DFT results

crystal; symmetry; system; method; result
Ba3CaSe4; P4/mmm; -4.5% uniaxial strain along [110]; DFT (PBEsol); "energy difference ΔE with respect to the unstrained lattice 23.77 meV/atom; applied uniaxial stress (σ > 0 for tension) -5.605 GPa"
ScInAl2N4 (scandium indium aluminum nitride); P-4m2, #115; +2.4% (001) biaxial strain; SCAN; "energy difference ΔE with respect to the unstrained lattice 7.349 meV/atom; half-trace of the in-plane stress tensor (compression negative) 4.144 GPa"
ordered InSe2.5S0.5; P1, #1; -1% strain applied along the [001] axis; rVV10; "energy difference ΔE with respect to the unstrained lattice 0.273 meV/atom; applied uniaxial stress (σ > 0 for tension) -0.301 GPa"
La4Ti3O12 (lanthanum titanium oxide); R-3, #148; +2.4% biaxial strain parallel to (11-20), zero out-of-plane strain; r2SCAN meta-GGA; "energy difference ΔE with respect to the unstrained lattice 15.32 meV/atom; half-trace of the in-plane stress tensor (compression negative) 7.753 GPa"
A15 V3Al; -; uniaxial strain ∥ [110]: +1.5%, transverse dimensions constant; MACE-MPA-0 (machine-learned potential); "energy difference ΔE with respect to the unstrained lattice 1.458 meV/atom; applied uniaxial stress (σ > 0 for tension) 2.350 GPa"
CuPt-ordered In0.5Ga0.5P; -; +1% (10-10) biaxial strain; PET-OMat-S+D3(BJ) (machine-learned potential); "energy difference ΔE with respect to the unstrained lattice 1.979 meV/atom; half-trace of the in-plane stress tensor (compression negative) 1.372 GPa"
MgZnSeTe; R3m, #160; -1.6% (0001) biaxial strain; DFT (PBEsol); "energy difference ΔE with respect to the unstrained lattice 4.696 meV/atom; half-trace of the in-plane stress tensor (compression negative) -1.581 GPa"
rhombohedral germanium monotelluride; -; applied [0001]–[1-100] shear of +2.25%; DFT (PBEsol); "energy difference ΔE with respect to the unstrained lattice 1.639 meV/atom; stress in shear 0.888 GPa"
Be2Sn2PAs3; C2, #5; -1.5% (001) biaxial strain; rMS-RPBEl; "energy difference ΔE with respect to the unstrained lattice 4.276 meV/atom; half-trace of the in-plane stress tensor (compression negative) -2.087 GPa"
SnBi4S7 (tin bismuth sulfide); P-3m1, #164; -2.4% strain applied along the [11-20] axis; DFT-LDA; "energy difference ΔE with respect to the unstrained lattice 3.524 meV/atom; applied uniaxial stress (σ > 0 for tension) -1.948 GPa"
Cd5Hg3S8; P3m1; -1% biaxial strain in the (0001) plane; r²SCAN+D3(BJ)-ATM+SOC; "energy difference ΔE with respect to the unstrained lattice 1.477 meV/atom; half-trace of the in-plane stress tensor (compression negative) -0.940 GPa"
gamma-indium monoselenide; R3m, #160; -3% strain applied along the [1-100] axis; r²SCAN+D3(BJ); "energy difference ΔE with respect to the unstrained lattice 5.073 meV/atom; applied uniaxial stress (σ > 0 for tension) -1.816 GPa"
In3GaSe3S; R3m, #160; applied [1-100]–[0001] shear of +4.5%; r²SCAN+D3(BJ); "energy difference ΔE with respect to the unstrained lattice 1.284 meV/atom; stress in shear 0.292 GPa"
AlB2N3; I-4m2, #119; +1% biaxial strain parallel to (001), zero out-of-plane strain; SOGGA; "energy difference ΔE with respect to the unstrained lattice 2.992 meV/atom; half-trace of the in-plane stress tensor (compression negative) 6.897 GPa"
AgZnVO4 (silver zinc vanadium oxide); I-4, #82; +1.6% (100) biaxial strain; r²SCAN+rVV10; "energy difference ΔE with respect to the unstrained lattice 1.456 meV/atom; half-trace of the in-plane stress tensor (compression negative) 0.985 GPa"
zinc silicate; I-42m, #121; +0.5% strain applied along the [001] axis; DFT-LDA; "energy difference ΔE with respect to the unstrained lattice 0.031 meV/atom; applied uniaxial stress (σ > 0 for tension) 0.168 GPa"